{"formula": "Ti5Ga4", "sg": "P63/mcm", "case": "neutral Ti vacancy (11-fold site), 36-atom cell", "xc": "r2SCAN", "density of states within about 0.4 eV of the Fermi energy [states/eV per atom]": 0.918}
{"formula": "Ti3CN2", "sg": "C2/m", "case": "neutral Ti vacancy (site 1 of 2), 30-atom cell", "xc": "PBEsol", "density of states within about 0.4 eV of the Fermi energy [states/eV per atom]": 0.271}
{"formula": "V2CN", "sg": "P4/mmm", "case": "B substituting for C, 12.5% B", "xc": "r2SCAN", "density of states within about 0.4 eV of the Fermi energy [states/eV per atom]": 0.643}
{"formula": "monoclinic WNbSi₄", "sg": "No. 12", "case": "neutral tungsten on the silicon site (WSi) (next to 2 Nb, 5 Si and 3 W), 36-atom supercell", "xc": "PBEsol", "density of states within about 0.4 eV of the Fermi energy [states/eV per atom]": 0.273}
{"formula": "trigonal CaAl₂Si₂", "sg": "No. 164", "xc": "RPBE", "density of states within about 0.4 eV of the Fermi energy [states/eV per atom]": 0.140}
{"formula": "hexagonal ReB₂", "xc": "r2SCAN", "density of states within about 0.4 eV of the Fermi energy [states/eV per atom]": 0.209}
{"formula": "B20 NiSi", "case": "substitutional gold impurity at the nickel site (AuNi), Au doping level: 25%", "xc": "PBEsol", "density of states within about 0.4 eV of the Fermi energy [states/eV per atom]": 0.395}
{"formula": "hexagonal HfZr₃Nb₂N₆", "sg": "No. 187", "case": "substitutional tin impurity at the zirconium site (SnZr) (site 1 of 2), Sn doping level: 8.33%", "xc": "r2SCAN+D3(BJ)-ATM", "density of states within about 0.4 eV of the Fermi energy [states/eV per atom]": 0.320}
{"formula": "rhombohedral Hf₃TiCN₃", "sg": "No. 160", "case": "substitutional boron impurity at the nitrogen site (BN) (site 1 of 3), B doping level: 8.33%", "xc": "PBE", "density of states within about 0.4 eV of the Fermi energy [states/eV per atom]": 0.293}
{"formula": "hexagonal NbSSe", "sg": "No. 187", "xc": "r2SCAN", "remark": "doubtful", "density of states within about 0.4 eV of the Fermi energy [states/eV per atom]": 0.671}
{"formula": "hexagonal Ta₂VN₃", "sg": "No. 174", "xc": "r2SCAN+rVV10", "density of states within about 0.4 eV of the Fermi energy [states/eV per atom]": 0.247}
{"formula": "orthorhombic FeW₃Co₂Ni₂", "sg": "No. 35", "xc": "PBEsol", "density of states within about 0.4 eV of the Fermi energy [states/eV per atom]": 0.893, "near-EF spin polarization [%]": 0.08, "largest atomic spin magnetic moment [μB]": 1.871, "enthalpy of mixing ΔH_mix from the Pmmm end members W₂CoNi and Fe₂CoNi [meV per atom]": 6.415}